the aqueous Hf(OH)<sub>3</sub>-OHf(OH)<sub>3</sub> + HF<sub>2</sub>⁻ reaction (Hf–O cleavage, HfO<sub>2</sub> cluster model) (microsolvated by 2 extra waters, 1 mol/L etchant, metal binds the entering ligand first) was studied in ωB97M-V/SMD//B3LYP-D4 (remark: this method missed its lab check; includes the metal's uptake of water; the metal may hold too few waters; forms with a further bridge, which can be much lower, were left out), where its third-intermediate free energy relative to infinitely separated reactants (non-water ligand added to the metal, bond still intact, T = 25 °C) equals -177.1 kJ/mol, its ΔG<sub>TS4</sub> relative to the sum of the isolated reactants (Hf-O scission, T = 25 °C) equals -113.9 kJ/mol and its ΔG<sub>PC</sub> relative to isolated reactants (T = 25 °C) equals -127.6 kJ/mol. Si–N bond cleavage by aqueous NH<sub>2</sub>O⁻ in the silicon nitride cluster model Si(OH)<sub>3</sub>-NH<sub>2</sub> (3 additional explicit water molecules, 1 M etchant, associative mechanism) was studied in r²SCAN-D4/SMD//B3LYP-D4 (remark: this method missed its lab check), where its Gibbs energy of the third reaction intermediate (adduct) minus the summed Gibbs energies of the individual reactants at 25 °C equals -17.1 kJ/mol, its ΔG<sub>TS4</sub> relative to the sum of the isolated reactants (Si-N scission, T = 25 °C) equals -11.0 kJ/mol and its ΔG<sub>PC</sub> relative to isolated reactants (T = 25 °C) equals -55.5 kJ/mol. silicon–nitrogen bond rupture by H2O in a cluster model of polysilazane or hydrogen-rich nitride, SiH(NH<sub>2</sub>)<sub>2</sub>-NHSiH<sub>3</sub>, with assistance from H<sub>3</sub>PO<sub>4</sub>(aq) (3 additional explicit water molecules, 1 M etchant, associative mechanism) was studied in r²SCAN-D4/SMD//B3LYP-D4 (remark: this method missed its lab check), where its Gibbs energy of the third reaction intermediate (adduct) minus the summed Gibbs energies of the individual reactants at 25 °C equals -41.4 kJ/mol, its G(INT4, adduct) − G(separated reactants) at 25 °C equals -54.9 kJ/mol, its relative Gibbs energy of transition state 5 (Si–O scission, 25 °C, separated reactants = 0) equals -34.0 kJ/mol, its Gibbs free energy of the fifth intermediate (adduct) relative to the separated reactants at 25 °C equals -70.0 kJ/mol, its ΔG(INT6) vs. separated reactants (adduct, 25 °C) equals -30.5 kJ/mol and its free energy of the seventh intermediate, an adduct, with respect to the isolated reactants at 25 °C equals -51.6 kJ/mol. Within LC-ωPBE-D3(BJ)/SMD//B3LYP-D4, Ge-Si bond breaking by F⁻(aq) in SiGe modeled as a Ge(SiH<sub>3</sub>)F<sub>2</sub>-SiH<sub>3</sub> cluster (3 additional explicit water molecules, 1 M etchant, associative mechanism) (remark: this method missed its lab check) is found to have a relative Gibbs energy of IM3 at 25 °C (bond broken, new group bound to the center, separated reactants = 0) of 143.3 kJ/mol and a ΔG<sub>PC</sub> relative to isolated reactants (T = 25 °C) of -18.5 kJ/mol. Within PBE0-D3(BJ)/SMD//B3LYP-D4, the aqueous cleavage of the Si-O bond of Si(NH2)2(OH)-OSiH3 (a cluster model of silicon oxynitride) by H3PO4 (3 further explicit waters, etchant at 1 mol/L, associative path) (remark: this method missed its lab check) is found to have a Gibbs energy of the third reaction intermediate (adduct) minus the summed Gibbs energies of the individual reactants at 25 °C of -49.4 kJ/mol, a G(INT4, adduct) − G(separated reactants) at 25 °C of -8.3 kJ/mol, a relative Gibbs energy of transition state 5 (Si–O scission, 25 °C, separated reactants = 0) of 13.0 kJ/mol and a ΔG<sub>PC</sub> relative to isolated reactants (T = 25 °C) of -5.5 kJ/mol. Within ωB97M-V/C-PCM//B3LYP-D4, the aqueous cleavage of the Si-N bond of SiF3-NHSiH3 (a cluster model of silicon nitride) by H2PO4⁻ (3 further explicit waters, etchant at 1 mol/L, associative path) (remark: this method missed its lab check) is found to have a Gibbs energy of the third reaction intermediate (adduct) minus the summed Gibbs energies of the individual reactants at 25 °C of -58.0 kJ/mol, a ΔG<sub>TS4</sub> relative to the sum of the isolated reactants (Si-N scission, T = 25 °C) of -21.0 kJ/mol and a ΔG<sub>PC</sub> relative to isolated reactants (T = 25 °C) of -52.1 kJ/mol. the rupture of the Si–N linkage of Si(NH<sub>2</sub>)(OH)<sub>2</sub>–NHSiH<sub>3</sub> (a molecular model of silicon nitride) on reaction with the F⁻ ion in water (3 additional explicit water molecules, 1 M etchant, associative mechanism) was studied in ωB97M-V/C-PCM//B3LYP-D4 (remark: this method missed its lab check), where its Gibbs energy of the third reaction intermediate (adduct) minus the summed Gibbs energies of the individual reactants at 25 °C equals 44.8 kJ/mol and its ΔG<sub>PC</sub> relative to isolated reactants (T = 25 °C) equals 3.3 kJ/mol. Within DLPNO-CCSD(T)/CBS//B3LYP-D4 plus ωB97M-V/SMD solvation, the rupture of the Si–N linkage of Si(OH)<sub>3</sub>–NH<sub>2</sub> (a molecular model of silicon nitride) on reaction with the F⁻ ion in water (4 additional explicit water molecules, 1 M etchant, associative mechanism) (remark: this method missed its lab check) is found to have a Gibbs energy of the third reaction intermediate (adduct) minus the summed Gibbs energies of the individual reactants at 25 °C of 4.7 kJ/mol, a ΔG<sub>TS4</sub> relative to the sum of the isolated reactants (Si-N scission, T = 25 °C) of 10.7 kJ/mol and a ΔG<sub>PC</sub> relative to isolated reactants (T = 25 °C) of -31.2 kJ/mol. Within r²SCAN-D4/SMD//B3LYP-D4, the breaking of the Si–N bond by aqueous HF in a Si(OSiH<sub>3</sub>)<sub>2</sub>(NH<sub>2</sub>)-NHSiH<sub>3</sub> cluster representing silicon oxynitride (3 additional explicit water molecules, 1 M etchant, associative mechanism) (remark: this method missed its lab check) is found to have a Gibbs energy of the third reaction intermediate (adduct) minus the summed Gibbs energies of the individual reactants at 25 °C of -44.8 kJ/mol, a ΔG<sub>TS4</sub> relative to the sum of the isolated reactants (Si-N scission, T = 25 °C) of -29.6 kJ/mol and a ΔG<sub>PC</sub> relative to isolated reactants (T = 25 °C) of -72.5 kJ/mol. Within ωB97M-V/SMD//B3LYP-D4, the aqueous cleavage of the Hf-O bond of Hf(OH)3-OAl(OH)2(H2O) (a cluster model of doped or mixed HfO2) by H2O2 (keeping its O-O bond) (3 further explicit waters, etchant at 1 mol/L, a path on which the metal first binds the new group) (remark: this method missed its lab check; includes the metal's uptake of water; the metal may hold too few waters; forms with a further bridge, which can be much lower, were left out) is found to have a third-intermediate free energy relative to infinitely separated reactants (non-water ligand added to the metal, bond still intact, T = 25 °C) of -88.6 kJ/mol, a ΔG<sub>TS4</sub> relative to the sum of the isolated reactants (Hf-O scission, T = 25 °C) of -38.7 kJ/mol and a ΔG<sub>PC</sub> relative to isolated reactants (T = 25 °C) of -56.3 kJ/mol. the aqueous cleavage of the Si-O bond of SiF3-OB(OH)3⁻ (a cluster model of borosilicate glass) by water (helped by H3PO4) (3 additional explicit water molecules, 1 M etchant, associative mechanism) was studied in r²SCAN-D4/SMD//B3LYP-D4 (remark: this method missed its lab check), where its Gibbs energy of the third reaction intermediate (adduct) minus the summed Gibbs energies of the individual reactants at 25 °C equals -9.1 kJ/mol, its free energy ΔG at 25 °C of transition state 4 (formation of the Si-O bond) relative to the free reactants equals 14.4 kJ/mol, its G(INT4, adduct) − G(separated reactants) at 25 °C equals -9.5 kJ/mol, its relative Gibbs energy of transition state 5 (Si–O scission, 25 °C, separated reactants = 0) equals 11.6 kJ/mol and its ΔG<sub>PC</sub> relative to isolated reactants (T = 25 °C) equals -15.9 kJ/mol. Within r²SCAN-D4/SMD//B3LYP-D4, the aqueous cleavage of the Si-C bond of Si(OH)F2-CH3 (a cluster model of a low-k organosilicate) by HF2⁻ (3 further explicit waters, etchant at 1 mol/L, associative path) (remark: this method missed its lab check) is found to have a Gibbs energy of the third reaction intermediate (adduct) minus the summed Gibbs energies of the individual reactants at 25 °C of 16.1 kJ/mol, a Gibbs energy of the fourth transition state relative to the separated reactants (Si-C breaks and H transfer, 25 °C) of 108.0 kJ/mol and a ΔG<sub>PC</sub> relative to isolated reactants (T = 25 °C) of -107.6 kJ/mol. Si–N bond cleavage by aqueous NH<sub>2</sub>O⁻ in the silicon nitride cluster model Si(NH<sub>2</sub>)<sub>2</sub>F-NHSiH<sub>3</sub> (3 additional explicit water molecules, 1 M etchant, associative mechanism) was studied in PBE0-D3(BJ)/SMD//B3LYP-D4 (remark: this method missed its lab check), where its Gibbs energy of the third reaction intermediate (adduct) minus the summed Gibbs energies of the individual reactants at 25 °C equals 11.8 kJ/mol, its ΔG‡ of TS4 (H transfer) measured from the separated reactants at 25 °C equals 34.3 kJ/mol, its G(INT4, adduct) − G(separated reactants) at 25 °C equals 35.3 kJ/mol and its ΔG<sub>PC</sub> relative to isolated reactants (T = 25 °C) equals -29.6 kJ/mol. the breaking of the Si-O bond in SiF<sub>3</sub>-OB(OH)<sub>3</sub>⁻ (a model cluster for borosilicate glass) by HF<sub>2</sub>⁻ in aqueous solution (3 additional explicit water molecules, 1 M etchant, associative mechanism) was studied in LC-ωPBE-D3(BJ)/SMD//B3LYP-D4 (remark: this method missed its lab check; continuum solvation is poor at so high a charge), where its Gibbs energy of the third reaction intermediate (adduct) minus the summed Gibbs energies of the individual reactants at 25 °C equals -5.5 kJ/mol, its ΔG<sub>TS4</sub> relative to the sum of the isolated reactants (Si-O scission, T = 25 °C) equals 21.3 kJ/mol and its ΔG<sub>PC</sub> relative to isolated reactants (T = 25 °C) equals -24.1 kJ/mol. Within LC-ωPBE-D3(BJ)/SMD//B3LYP-D4, the H<sub>3</sub>PO<sub>4</sub>-aided reaction of Si(NHSiH<sub>3</sub>)<sub>2</sub>(OH)-NHSiH<sub>3</sub> (SiN cluster model) with liquid water to break the Si-N bond (3 additional explicit water molecules, 1 M etchant, associative mechanism) (remark: this method missed its lab check) is found to have a Gibbs energy of the third reaction intermediate (adduct) minus the summed Gibbs energies of the individual reactants at 25 °C of 20.8 kJ/mol, a ΔG‡ of TS4 measured from the separated reactants at 25 °C (step with 2 H transfers) of 20.6 kJ/mol, a G(INT4, adduct) − G(separated reactants) at 25 °C of 12.1 kJ/mol, a Gibbs free energy of the fifth intermediate (adduct) relative to the separated reactants at 25 °C of 1.8 kJ/mol, a ΔG‡ of the Si-N bond-breaking transition state TS6 with respect to the separated reactants at 25 °C of 26.5 kJ/mol and a ΔG<sub>PC</sub> relative to isolated reactants (T = 25 °C) of -17.9 kJ/mol. Within LC-ωPBE-D3(BJ)/SMD//B3LYP-D4, the aqueous cleavage of the Si-N bond of Si(NH2)2F-NHSiH3 (a cluster model of silicon nitride) by HF (4 further explicit waters, etchant at 1 mol/L, associative path) (remark: this method missed its lab check) is found to have a Gibbs energy of the third reaction intermediate (adduct) minus the summed Gibbs energies of the individual reactants at 25 °C of -79.4 kJ/mol, a G(INT4, adduct) − G(separated reactants) at 25 °C of -42.0 kJ/mol, a Gibbs free energy of the fifth intermediate (adduct) relative to the separated reactants at 25 °C of -48.2 kJ/mol, a ΔG‡ of the Si-N bond-breaking transition state TS6 with respect to the separated reactants at 25 °C of -34.9 kJ/mol and a ΔG<sub>PC</sub> relative to isolated reactants (T = 25 °C) of -69.2 kJ/mol.